Computed values

hydroxylated monoclinic HfO2(-111), with 2.3 terminal OH and 2.3 bridging OH per nm², Hf atom (in C10H10ClHf; bonded to 10 C and Cl, and to O of the surface) of the adsorbed product of the step O-H* + HfCp2Cl2 → O-Hf(C5H5)2Cl* + HCl, coverage 0.76 per nm² by r²SCAN on r²SCAN+rVV10 geometries (remark: the product may have lower forms) -> Bader charge of Hf (ground state) 2.26 e, Bader charge of Hf (with the core hole, counting its charge) 2.20 e, adsorbate's gain of Bader electrons with the core hole (which overstates the charge transfer) 0.27